Calculated properties

| Compound | Symmetry | Case | measured | Method | Remark | Result |
|---|---|---|---|---|---|---|
| Au₃Ag₃Sn₂ | No. 25 | - | - | LDA | - | density of states N(E) averaged over approximately EF ± 0.2 eV 0.308 states/eV per atom |
| cubic SrZrO₃ | No. 221 | - | - | LDA | doubtful | harmonic average of the effective mass of holes over crystal directions 1.201 m₀ |
| BiTaO₄ | No. 88 | - | - | MACE-MPA-0 (machine-learned potential) | - | formation energy per atom -2.4 eV per atom |
| TiMo | Cmmm | - | - | GGA-PBE | - | density of states N(E) averaged over approximately EF ± 0.2 eV 1.197 states/eV per atom; mean magnitude of the group velocity on the Fermi surface 4.425 10⁵ m/s |
| TiTaVSi6 | P2 | -1% biaxial strain in the (100) plane | - | optB86b-vdW | - | density of states N(E) averaged over approximately EF ± 0.2 eV 0.291 states/eV per atom |
| WVS₃Se | No. 156 | - | - | LDA | - | total magnetic moment per atom 0.1 Bohr magnetons per atom |
| δ-NbN | - | at 4 GPa | - | r²SCAN | without LO-TO splitting | top zone-centre optical mode 400 cm⁻¹ |
| wurtzite InSb | - | +1.6% uniaxial strain along [1-100] | unstrained InSb (cubic, F-43m): band gap 0.18 eV (300 K) | BLYP | - | theoretical band gap 0.0 eV |
| rutile TiO₂ | - | -1% uniaxial strain along [100] | unstrained TiO2 (rutile, P42/mnm): highest zone-centre phonon 826 cm⁻¹ (Raman-active B2g mode) | GGA-PBEsol | without LO-TO splitting | top zone-centre optical mode 797 cm⁻¹ |
| Ag₂TaNbO₆ | No. 146 | - | - | MACE-MPA-0 (machine-learned potential) | - | G_VRH 39.15 GPa; E_Hill 106.2 GPa; C11 201.9 GPa; C12 103.2 GPa; C13 82.67 GPa; C33 176.9 GPa |
| Ga₄As₃Sb | No. 25 | - | GaAs0.75Sb0.25 (alloy, F-43m): band gap 1.08 eV (film, 300 K, photoemission) | HSE | - | theoretical band gap 1.0 eV |
| trigonal Se | - | - | - | r2SCAN+D3(BJ) | - | effective mass of electrons 0.22 m₀ |